Simulation summary

MACE-MPA-0 (machine-learned potential) predicts that ordered Ta5Ge2.5Si0.5 in Fmm2 (-1.2% (001) biaxial strain) has a strain energy per atom of 6.423 meV per atom and an average in-plane stress (tensile positive) of -5.311 GPa.
PET-OMat-S (machine-learned potential) gives Hf3Co4Ni2Si6 in Fmmm an average volume per atom of 13.4 Å^3/atom.
DFT-PBEsol gives EuSrVO4 in I4mm a maximum site-projected spin moment of 6.416 Bohr magnetons.
MACE-MPA-0 (machine-learned potential) gives CoNiGeSi in Pm (-0.8% [100] uniaxial strain) a strain energy per atom of 0.434 meV per atom and a uniaxial stress (+ tensile, − compressive) of -1.417 GPa.